Computed values

HSE06 run on VMo4Ge3 in I4/mcm, (101) surface plane, 6.5 Å thin film finished: work function = 4.33 eV
HSE06 run on Ru3PtAl4 in R-3m, (11-20) surface plane, 4.2 Å thin film finished: work function = 4.75 eV
BEEF-vdW run on TiTaMo3 in Fmm2, (010) surface plane, 9.1 Å thin film finished: work function = 4.76 eV
PBEsol run on NiZn2Al6 in P-62m, (10-10) surface, 11.9 Å film finished: work function = 4.48 eV
LDA run on WCo in R-3m, (11-20) surface plane, 8.0 Å thin film finished: work function = 4.47 eV
PBEsol run on CoNi3 in Imm2, (100) surface, 6.1 Å film finished: work function = 4.61 eV
PBEsol run on MgNb2Ir3 in P4/mmm, (110) surface plane, 4.1 Å thin film finished: work function = 4.28 eV
PBEsol run on MnIrCoAl in F-43m, (110) surface plane, 10.3 Å thin film finished: work function = 4.83 eV
r2SCAN run on MgIn2 in C2/c, (001) surface, 13.7 Å film finished: work function = 3.96 eV
BLYP run on Hf2TiTe6, neutral hafnium monovacancy (VHf) in a sheet, supercell of 27 atoms finished: work function = 4.98 eV
rVV10 run on Ni3GeTe2 in P63/mmc, sheet, 2 layers finished: work function = 4.44 eV
optB88-vdW run on Pt2Ag3 in R-3m, (10-11) surface plane, 4.8 Å thin film finished: work function = 5.24 eV
mBEEF run on SrMgPdSi2 in I-4m2, (100) surface plane, 6.3 Å thin film finished: work function = 3.77 eV
HSEsol+SOC run on Ca3IrAl3Si2, (10-10)-oriented film, thickness t ≈ 12 Å (ordered-cell indices) finished: work function = 2.99 eV
N12 run on CoPtSe4, freestanding sheet finished: work function = 5.18 eV
mBEEF run on Cr3Si4 in I4/mmm, (110) surface plane, 4.3 Å thin film finished: work function = 4.58 eV
r2SCAN run on RhPt5 in Cmmm, (100) surface plane, 7.8 Å thin film finished: work function = 5.57 eV
optB88-vdW run on CoNi5 in Cmmm, (100) surface plane, 10.4 Å thin film finished: work function = 4.62 eV
EV93 run on Sc2FeAl4Ge2 in I4/mmm, (100) surface plane, 8.0 Å thin film (remark: doubtful) finished: work function = 3.82 eV
PBEsol run on Ti2Co7 in Fmmm, (001) surface plane, 17.4 Å thin film finished: work function = 4.94 eV
r2SCAN+SOC run on MgRhPdZn in F-43m, (110) surface plane, 8.6 Å thin film finished: work function = 4.36 eV
vdW-DF2 run on Ag3ZnAl6 in P-3m1, (10-10) surface plane, 10.2 Å thin film finished: work function = 4.09 eV
HISS run on ZrTaC2 in P4/nmm, (100) surface plane, 9.6 Å thin film finished: work function = 3.49 eV
HSE06 run on ScRhCuAl in F-43m, (110) surface plane, 10.9 Å thin film finished: work function = 3.94 eV
LDA+SOC run on UIr3 in Pm-3m, (111) surface plane, 6.9 Å thin film finished: work function = 4.63 eV
r2SCAN run on ScWO4 in Cmmm, (010) surface plane, 6.9 Å thin film finished: work function = 4.46 eV
HSE06 run on Sc2PBi in P6_3/mmc, (11-20) surface plane, 9.4 Å thin film finished: work function = 4.14 eV
LDA run on IrSn4 in P4/nbm, (100) surface plane, 12.7 Å thin film finished: work function = 4.43 eV
HISS run on Rh2ZnB in Cmcm, (110) surface, 5.6 Å film finished: work function = 4.20 eV
HSE06 run on Rb2PdH2 in I4/mmm, (100) surface plane, 10.6 Å thin film finished: work function = 2.47 eV
r2SCAN+SOC run on Sc3TiIr4 in P4/mmm, (110) surface plane, 8.7 Å thin film finished: work function = 4.26 eV
PBEsol run on MgYPdAu in F-43m, (110) surface plane, 7.2 Å thin film finished: work function = 3.52 eV